DFT results

At the harmonic transition-state theory on r2SCAN+rVV10//rev-vdW-DF2 level, the reaction Ru(C2H5)Cp(CO)2* → Ru(cyclo[CCHCHCHCH])(C2H5)(CO)2* + H* on Ru(0001) (remark: the same calculation in rev-vdW-DF2 missed its lab check on barriers; a ligand is bound by another atom than usual) shows a log10 of the backward rate constant in s⁻¹ (300 °C, per site at unit coverages) of -4.0.

At the collision-limit rate theory on ωB97M-V//ωB97X-D3(BJ) level, the gas-phase conversion of AlF$_{3}$ to Al(CH$_{3}$O)F$_{2}$ via protonolysis by CH$_{3}$OH with release of HF (remark: this method missed its lab check on rates; no saddle was found, and the real rate may be far lower; the pair may be trapped as a complex) shows a log10 of an upper bound on the rate constant in cm³ molecule⁻¹ s⁻¹ (100 °C, high-pressure limit) of -14.8, a log10 of an upper bound on the rate constant in cm³ molecule⁻¹ s⁻¹ (200 °C, high-pressure limit) of -13.6, a log10 of an upper bound on the rate constant in cm³ molecule⁻¹ s⁻¹ (300 °C, high-pressure limit) of -12.8 and a log10 of an upper bound on the rate constant in cm³ molecule⁻¹ s⁻¹ (400 °C, high-pressure limit) of -12.2.

At the optB88-vdW//r2SCAN+rVV10 level, the reaction MoO2Cl2 → MoCl* + O* + O* + Cl* (in which further bonds part too) on bare W(110) (1.13 nm² cell) (remark: r2SCAN+rVV10 missed its lab check on barriers; a higher saddle may lie on the way; a lower path may exist; other bonds change too; the adsorbed molecule has a nearly broken bond) shows an activation barrier (from the adsorbed state) of 0.26 eV.

According to a collision-limit estimate on r2SCAN-D4//PBE0-D3(BJ) with Lindemann falloff, the gas-phase reaction CH3C(CH3)O → CH3C(CH2)O + H (remark: not checked against measurements) has a log10 of an upper bound on the rate constant in s⁻¹ (300 °C, in 100 Pa of N2) of -17.8.

At the r2SCAN-D4//ωB97X-D3(BJ) level, gaseous GeCl3(OSiH3) (name: trichloro(siloxy)germane) (remark: not checked against measurements; the ion is at best metastable) shows an adiabatic ionization energy of 10.18 eV.

According to PBE0-D3(BJ)/SMD//B3LYP-D4, the aqueous reaction H2O + Si(GeH3)2(OSiH3)2 → Si(OH)(GeH3)(OSiH3)2 + GeH4 (undissociated molecules at 1 mol/L in pure water, no explicit solvent) (remark: checked against only a few measurements) has a Gibbs energy of reaction at 25 °C of -94.2 kJ/mol.

According to ωB97M-V/SMD//B3LYP-D4 with no outer waters, the aqueous conversion of [Co(C3H4N2)2(H2O)4]²⁺ (octahedral, quartet, ligand bound by 2 ring N, protonated at ring N ×2) to [Co(C3H4N2)2(H2O)2]²⁺ (tetrahedral, quartet, ligand bound by 2 ring N, protonated at ring N ×2) (balanced by liquid water; ligand, in any protonation state: imidazole) (remark: not checked against measurements) has a standard Gibbs energy change at 25 °C of 24.7 kJ/mol.

At the r2SCAN+rVV10 level, anatase TiO2 with 1 Ga for Ti and 1 Ta for Ti in 16 formula units (lowest arrangement found, stress-free, space group Pmm2) (remark: not checked against measurements) shows an effective coordination number of Ga of 5.9, a largest displacement of Ga from its ideal site of 0.00 Å, a mean bond length of Ta of 1.967 Å, a shortest bond of Ta of 1.939 Å, an effective coordination number of Ta of 5.9 and a largest displacement of Ta from its ideal site of 0.00 Å.

At the rev-vdW-DF2//r2SCAN+rVV10 level, the reaction GeH3* → GeH2* + H* (decomposition of an adsorbed fragment; the group's H moves to a surface Si atom that is three or more bonds from its site, and its Ge atom bonds to a surface Si atom that is two bonds from its site) at the two atoms of one dimer (Si-GeH3 and Si-H) on Si(001)-(2×1) with no spectator adsorbates around the reaction site (2.36 nm² supercell) (remark: r2SCAN+rVV10 missed its lab check on barriers; a lower path may exist; its electronic state is in doubt; the path was followed in a higher electronic state) shows an activation barrier of 0.78 eV and a reverse barrier of 1.29 eV.

At the ωB97M-V//ωB97X-D3(BJ) level, the gas-phase ion-pair formation e⁻ + ZrCl3(StBu) → ZrCl3⁻ + StBu⁺ (rearranged) + e⁻ (remark: not checked against measurements; a ground state's spin is unsure) shows a thermochemical threshold energy at 0 K of 8.47 eV.

According to DFT (PBEsol), Pt_4 on clean β-Mo$_{2}$N(001) (lowest-lying isomer found, unreacted with the support) (remark: the same calculation in r2SCAN+rVV10 missed its lab check; a much lower form may have been missed; rests on an intact structure that is metastable against reacting with the surface) has an energy to detach one atom as an isolated adatom of 0.10 eV and an energy to split into adsorbed clusters of 2 and 2 atoms of 2.62 eV.

At the PBE0-D3(BJ) level, the gas-phase reaction NbF4I → NbF4 + I (remark: not checked against measurements) shows a bond dissociation enthalpy at 298 K of 205.3 kJ/mol and a reaction entropy at 298 K and 1 bar of 133 J/(mol K).

At the DLPNO-CCSD(T)/CBS//B3LYP-D4 plus ωB97M-V/SMD solvation level, the reaction HF + SnH$_{3}$(GeH$_{3}$) → GeH$_{3}$F + SnH$_{4}$ in aqueous solution (undissociated solutes at 1 mol L⁻¹ in pure water, no explicit solvent molecules) (remark: checked against only a few measurements; the continuum hydrates HF too weakly) shows a Gibbs energy of reaction at 25 °C of -3.2 kJ/mol.

At the optB88-vdW//rev-vdW-DF2 level, the reaction Ni(EtCp)* → Ni(cyclo[C(CHCH3)CHCHCHCH])* + H* on Ni/Si-terminated NiSi(111) (remark: the same calculation in rev-vdW-DF2 missed its lab check; the barrier may be too low, as DFT didn't follow the whole path) shows an activation barrier from the adsorbed reactant of 0.70 eV.

At the PBE0-D3(BJ)/SMD//B3LYP-D4 with 12 explicit outer waters level, the reaction of [Pd(NH$_{2}$OH)(H$_{2}$O)$_{3}$]²⁺ with NH$_{2}$OH in water to give [Pd(NH$_{2}$OH)$_{2}$(H$_{2}$O)$_{2}$]²⁺ and H$_{2}$O (ligand, in any protonation state: hydroxylamine) (remark: the same calculation in ωB97M-V/SMD missed its lab check; the method's mean absolute error on like measurements is 2.2 log units; a structure keeps a stray imaginary mode) shows a log10 of the binding constant at 25 °C of 10.7.

According to scalar-relativistic MP2, an isolated pair of neutral Te and Cs atoms (lowest electronic state found, head-on collision, by centre-of-mass energy) (remark: not checked against measurements) has a distance of closest approach (at 1 eV) of 2.378 Å, a distance of closest approach (at 3 eV) of 2.238 Å, a distance of closest approach (at 10 eV) of 1.980 Å, a distance of closest approach (at 30 eV) of 1.675 Å, a distance of closest approach (at 100 eV) of 1.330 Å and a distance of closest approach (at 300 eV) of 1.031 Å.

At the DD-PBE0 on HSE06 geometries level, interstitial O next to interstitial O in HfZrO4 (Pc) (polar orthorhombic phase, Hf and Zr in alternate (001) planes, charge -1, spin 1/2, about C1 symmetry, nucleus: Zr with 9 O at 2.04 to 2.82 Å, 2.1 Å from the atom with the most spin) (remark: this charge is never the stable one) shows a quadrupole coupling eQVzz/h of ⁹¹Zr of 30.0 MHz and a net spin on the atom (in its Voronoi cell) of -0.014 electrons.

At the PBE0-D3(BJ)//ωB97X-D3(BJ) level, the gas-phase dissociative ionization e⁻ + RhO(OH)2 → Rh(OH)2⁺ + O + 2 e⁻ (remark: not checked against measurements; a ground state's spin is unsure) shows a thermochemical threshold energy at 0 K of 12.92 eV.

According to transition-state theory on HSE06-D3(BJ)//r2SCAN+rVV10, the reaction [C11H19O2]* + HfCp(NMe2)3 → NMe2* + [C11H19O2]Hf(C5H5)(NMe2)2* (HfCp(NMe2)3 = (cyclopentadienyl)tris(dimethylamido)hafnium) at a full inhibitor layer of 2,2,6,6-tetramethyl-3,5-heptanedione (enol) (bound by Hthd + OH* → C11H19O2* + H2O; 1.7 per nm²), less one molecule per cell, on amorphous HfO$_{2}$ with 6.7 OH per 100 Å² of surface (A = 1.19 nm², P = 10 Pa) (remark: not checked against measurements; from a constrained structure, not a true saddle; one patch of a glass that a learned potential made; with estimated vibrations) has a log10 of the rate constant of the reaction from the adsorbed state in s⁻¹ (250 °C) of -15.8.

At the r2SCAN-D4/SMD//B3LYP-D4 level, the Si-N bond-breaking reaction in wet etching of silicon nitride (modeled as a Si(OH)$_{3}$-NHSiH$_{3}$ cluster) by aqueous HF$_{2}$⁻ with NH$_{4}$⁺ (associative mechanism, 3 additional explicit waters, preformed etchant complex at 1 mol/L) (remark: this method missed its lab check; the change with temperature is unreliable; ωB97M-V's Si-N barriers are far below those from measured etch rates) shows a log10 of the Eyring rate per bond in s⁻¹ (80 °C, 1 mol/L of preassociated etchant) of 4.3.

According to B2GP-PLYP-D3(BJ)//ωB97X-D3(BJ), the gas-phase dissociative ionization e⁻ + SiFClBr → SiFBr + Cl⁺ + 2 e⁻ (remark: not checked against measurements) has a thermochemical threshold energy at 0 K of 15.66 eV.

At the r2SCAN+rVV10 level, HfCl4 adsorbed on a full inhibitor layer of trichloro(propyl)silane (bound by Si(nPr)Cl3 + H* → SiC3H7Cl2* + HCl; 2.6 per nm²), less one molecule per cell, on amorphous Si3N4 with 4.3 NH2 and 4.3 NH per nm² (1.16 nm² cell) (remark: not checked against measurements; one patch of a glass that a learned potential made; the slab has a lower form) shows a molecular adsorption energy (negative if bound) of -0.54 eV.

According to DFT (r2SCAN), a Ga atom (neighbours O at 1.82, 1.86, 1.87 and 1.89 Å; nearest metal In at 2.96 Å; 2.83 Å from the defect) at interstitial H (charge +1; as a hydroxyl; nearest metals In at 2.6 Å, In at 2.6 Å, Ga at 2.8 Å, Zn at 3.4 Å and In at 3.5 Å) in amorphous InGaZnO4 of low density (4.75 g/cm³) (remark: such values missed their lab check; a learned potential made the glass) has a quadrupole coupling C_Q of ⁷¹Ga of -20.3 MHz and a field-gradient asymmetry η of 0.80.

According to transition-state theory on rev-vdW-DF2//r2SCAN+rVV10, RuO4 adsorbed on a full inhibitor layer of butyl(dimethylamino)dimethylsilane (bound by SiMe2(nBu)(NMe2) + H* → SiC6H15* + C2H7N; 0.7 per nm²) on methylated amorphous SiO2 (a model of SiOCH), with 2.8 Si-CH3 and 1.4 OH per nm² (1.45 nm² cell) (remark: not checked against measurements; one patch of a glass that a learned potential made; the slab may have a lower form; with estimated vibrations) has a log10 of the rate constant of molecular desorption in s⁻¹ (150 °C) of 12.5.

At the RPBE on r2SCAN geometries level, substitutional Pb solute on the Ta site at a coherent (112) twin boundary in cubic tantalum (Im-3m) (laterally displaced from the ideal structure) (remark: not checked against measurements; the reference site may not be converged) shows a segregation energy (on the site nearest the fault plane, negative if bound) of -0.036 eV.

At the r2SCAN-D4//ωB97X-D3(BJ) (ωB97X-V for some structures) level, the gas-phase silylation MoOCl4 + SiH2Cl2 → MoO(SiHCl2)Cl3 + HCl (remark: not checked against measurements) shows an activation enthalpy at 298 K (from separated reactants, singlet path) of 119.6 kJ/mol.

According to HSE06 on r2SCAN geometries, an O atom (bonded to 3 Ga; 3.74 Å from the defect) at an O vacancy holding one H (charge -1; as H on metal; the missing O was bonded to 3 Ga; nearest metals Ga at 1.6 Å, Ga at 1.9 Å, Ga at 2.4 Å, Ga at 3.2 Å and Ga at 3.5 Å) in amorphous Ga2O3 (remark: such values missed their lab check; a learned potential made the glass; metals trap two of the electrons, and in HSE06 such forms are almost never as stable as charge +1; the sign means little, as η is near 1) has a quadrupole coupling C_Q of ¹⁷O of -5.08 MHz.

According to PBE0-D3(BJ)//ωB97X-D3(BJ), gaseous TaI5 (name: tantalum pentaiodide) (remark: not checked against measurements) has an adiabatic ionization energy (the cation is rearranged) of 8.09 eV and an adiabatic electron affinity of 3.00 eV.

At the scalar-relativistic r2SCAN level, the isolated neutral Rb–Mo diatomic system (energies in the center-of-mass system, collision at zero impact parameter, lowest state found) (remark: not checked against measurements) shows a distance of closest approach (at 1000 eV) of 0.646 Å and a distance of closest approach (at 3000 eV) of 0.4632 Å.

At the rev-vdW-DF2//r2SCAN+rVV10 level, CrCp2 adsorbed on hydroxylated α-Al2O3(0001), with 15.3 bridging OH per nm² (molecular adsorbate, areal density 0.73 nm⁻²) (remark: not checked against measurements) shows an adsorption energy (negative if bound) of -0.67 eV.

According to ωB97M-V/C-PCM//B3LYP-D4, the reaction H$_{2}$O$_{2}$ + Si(OH)$_{3}$(SiH$_{3}$) → Si(OH)$_{3}$(OOH) + SiH$_{4}$ in aqueous solution (undissociated solutes at 1 mol L⁻¹ in pure water, no explicit solvent molecules) (remark: checked against only a few measurements) has a Gibbs energy of reaction at 25 °C of -110.8 kJ/mol.

According to ωB97X-D3(BJ), gaseous Ge(NH2)2 (name: diamidogermanium) has a Ge-N distance (center to ligand) of 1.827 Å and a N-Ge-N angle of 97 degrees.